NH$_2$/NH-terminated amorphous Si$_3$N$_4$ (4.3 NH$_2$/nm², 4.3 NH/nm²), reaction N-H* + HfCp(NMe2)3 → N-Hf(C5H5)(NMe2)2* + HNMe2 (HfCp(NMe2)3 = (cyclopentadienyl)tris(dimethylamido)hafnium) at a full inhibitor layer of butylamine (bound by BuNH2 → C4H11N*; 1.7 per nm²), 1.16 nm² of surface per supercell by HSE06-D3(BJ)//r2SCAN+rVV10 (remark: not checked against measurements; an unconfirmed saddle; its edge-sharing tetrahedra may be unusually reactive; one patch of a glass that a learned potential made; the slab has a lower form) => apparent barrier (transition state vs. separated reactants) 0.09 eV, transition-state energy relative to the adsorbed state 1.18 eV, ΔE$_{TS}$, inhibited minus uninhibited surface, each at its best site 0.68 eV